Calculated properties

Task: estimate the HSE06 result for O substituting for As in zinc-blende GaAs (net spin 1 μB at charge 0 and 0 μB at charge -1) (remark: one charge is never the lowest (negative U); one vibration describes it poorly; such values missed their lab check).
Answer: ħω_eff, charge state q = 0, along the 0/-1 configuration coordinate 14 meV, electron–phonon coupling strength (Huang–Rhys factor) in charge state -1, from the geometry of charge state 0 28 and ħω_eff, charge state q = -1, along the 0/-1 configuration coordinate 18 meV